Calculated properties

Ni2Ir (C2/m) was studied in DFT (r2SCAN), where its Ir magnetic moment equals 0.72 μ_B.

HfNbGa (P4/nmm, #129) was studied in DFT (r2SCAN), where its number of 5d electrons per hafnium atom in filled states equals 2.9, its centre of gravity of the occupied Hf 5d states with respect to the Fermi energy equals -1.61 eV, its number of 4d electrons per niobium atom in filled states equals 4.3, its centre of gravity of the occupied Nb 4d states with respect to the Fermi energy equals -1.89 eV, its number of 4s electrons per gallium atom in filled states equals 1.1 and its centre of gravity of the occupied Ga 4s states with respect to the Fermi energy equals -6.81 eV.

Within DFT (r2SCAN), Sc2ZrAgO (P4/mmm) is found to have a first-neighbor distance r(Sc–O) of 2.19 angstrom, a first-neighbor distance r(Zr–O) of 2.22 angstrom and a first-neighbor distance r(Zr–Ag) of 3.10 angstrom.

PaTaMn2H6 (R-3m, #166) was studied in DFT (r2SCAN), where its total magnetic moment per atom equals 0.00 Bohr magnetons per atom.

Y6FeAl2 (P-62m, #189) was studied in DFT (r2SCAN), where its σ_abs/V for a small spherical nanoparticle in water at λ = 400–700 nm equals 21 μm²/μm³ and its σ_abs/V for a small spherical nanoparticle in water at λ = 700–1350 nm equals 7.0 μm²/μm³.

Within r²SCAN+U, Bi2MgCrO6 (P-1, #2) is found to have a bismuth 6s density of states at the Fermi energy per eV per bismuth atom of 0.016, a bismuth 6p density of states at the Fermi energy per eV per bismuth atom of 0.010, a chromium 3d density of states at the Fermi energy per eV per chromium atom of 0.27 and an oxygen 2p density of states at the Fermi energy per eV per oxygen atom of 0.057.

Within DFT (r2SCAN), CuMnSe4 (P2_1/c, #14) is found to have a volume per atom of 20.4 A^3/atom.

Rb2Tl3I5 (C2/m) was studied in r²SCAN+rVV10, where its ΔE_hull equals 48 meV per atom, its E_coh equals 2.67 eV/atom, its ρ_calc equals 5.25 g/cc and its spin-orbit-corrected formation energy per atom equals -1.017 eV/atom.

CaScSn6 (P4/mmm, #123) was studied in DFT (r2SCAN), where its main component Vzz of the EFG tensor at Ca equals 0.57 ×10²¹ V/m², its quadrupole asymmetry parameter for calcium equals 0.00, its magnitude of the Ca quadrupole coupling constant equals 0.565 MHz, its highest Ca NQR frequency equals 0.121 MHz, its main component Vzz of the EFG tensor at Sc equals -0.69 ×10²¹ V/m² and its quadrupole asymmetry parameter for scandium equals 0.00.

NiRuZnGa (Pmmm, #47) was studied in DFT (r2SCAN), where its C44 equals 71.3 GPa, its C55 equals 125 GPa and its C66 equals 136 GPa.

Within DFT (r2SCAN), Mg3Pd3Ga2 (Cmcm, #63) is found to have a ρλ along the worst axis of 20.5 ×10⁻¹⁶ Ω m².

Within r²SCAN+rVV10, NbSeCl3 (P2/c) is found to have a conduction-band density-of-states effective mass of 2.2 mₑ, an effective density of states in the conduction band at 300 K of 7.9e+19 cm^-3, an energy separation to the next conduction band of 0.27 eV, a mh of 2.1 mₑ, a density of states effective mass of holes of 2.0 mₑ and an effective density of states in the valence band at 300 K of 7.3e+19 cm^-3.

In3Ga2 (C2/c, #15) was studied in DFT (r2SCAN), where its absorptive part of the interband relative permittivity at 0.5 eV equals 133, its absorptive part of the interband relative permittivity at 0.75 eV equals 105, its absorptive part of the interband relative permittivity at 1 eV equals 84, its absorptive part of the interband relative permittivity at 1.25 eV equals 68, its absorptive part of the interband relative permittivity at 1.5 eV equals 48 and its absorptive part of the interband relative permittivity at 2 eV equals 25.

Within DFT (r2SCAN), Zr3NiAu2Zn3 (P-62m, #189) is found to have an electronic DOS at the Fermi energy of 0.79 per eV per atom.

Within r²SCAN+U, Sr3NiPtO6 (R-3c, #167) is found to have an effective density of states in the valence band at 300 K of 1.3e+20 cm^-3, a spacing between the uppermost valence band and the next one of like spin of 0.06 eV and an energy separation between the spin-up and spin-down valence-band maxima of 0.14 eV.

Within DFT (r2SCAN), LaIrIn5 (P4/mmm, #123) is found to have an electronic DOS at the Fermi energy of 0.33 per eV per atom.